phonons alone in PBEsol, at 300 K predicts that Au₂Be (I4/mmm) has an electron mean free path at 300 K of 13.3 nm. HSE06 predicts that Cs₃TlCl₄ (R3m) has a calculated smallest valence-to-conduction band separation at the same k-point of 4.77 eV. r2SCAN+rVV10 gives Pb₂InI₅ (I4/mcm) a hole effective mass in the heaviest direction of 1.04 m_0, a vertical energy spacing from the valence band edge to the next band below of 0.70 eV, a smallest vertical gap to the next band up among states near the conduction band edge of 0.44 eV and a minimum VB1–VB2 splitting over states near the VBM of 0.15 eV. r2SCAN+rVV10 gives P₄O₇S (Pmn2₁) a magnetic moment per atom of 0.00 μ_B/atom. r2SCAN+rVV10 gives Ac2Os2I (P-6m2) (remark: the magnetic order is undecided) a magnetic moment per atom of 0.22 μ_B/atom. r2SCAN+rVV10 predicts that Ac4As3Br (Pm-3m) has a magnetic moment per atom of 0.00 μ_B/atom. r2SCAN+rVV10 gives K₂TeS₂ (Imm2) a wavenumber of the lowest optical phonon at the Γ point of 70 cm-1 and a maximum phonon frequency ω_max at Γ (with NAC) of 322 cm-1. HSE06 gives wurtzite magnesium telluride (P6₃mc) a calculated band gap of 3.38 eV. In experiments on MgTe (P63mc), the band gap is 3.49 eV (β, wurtzite, direct). HSE06+D3 gives SiAsH (P3m1) an atomic volume of 18.1 Å³/atom. r2SCAN+rVV10 predicts that ZrO2 (Pnma) has a magnetic moment per atom of 0.00 μ_B/atom. r2SCAN+rVV10 gives LaLuBiO₂ (P4/mmm) a ratio of the largest to the intermediate principal plasma frequency of 1.0. r2SCAN with independent particles and HSE06's gap gives KMoAsO6 (P312) a high-frequency dielectric constant ε∞ in the independent-particle approximation of 4.08, a V-number of 14.6, a variation of the optical absorption onset with polarisation of 0.31 eV, a photovoltaic efficiency limit for an absorber thickness of 500 nm of 2.3 % and an optical absorption coefficient α at 589 nm of 0.00 per μm. HSE06 predicts that Rb2Ge2O5 (C2/c) has a calculated smallest valence-to-conduction band separation at the same k-point of 5.09 eV. r²SCAN gives CsGaO2 (Fd-3m) a formation enthalpy of -1.94 eV atom⁻¹. r2SCAN+rVV10 gives 1T-titanium ditelluride a density of 6.14 g/cc, an E_compound − E_competing phases of -34 meV/atom, an E_coh per atom of 4.14 eV atom⁻¹ and a Fermi-level density of states of 0.42 per eV per atom. Experiment gives it a density of 6.24 g/cm³ and a cohesive energy of 3.84 eV per atom (heats of formation). r2SCAN+D4 gives LaI₂F (P6₃/mmc) a formation enthalpy of -2.73 eV atom⁻¹.